First-principles data

Calculations on Nb<sub>2</sub>Ta<sub>2</sub>S<sub>7</sub>Te (space group Pm, #6) with TASK yield an electronic DOS in a window of about ±0.4 eV centered on the Fermi energy of 0.552 states/eV per atom.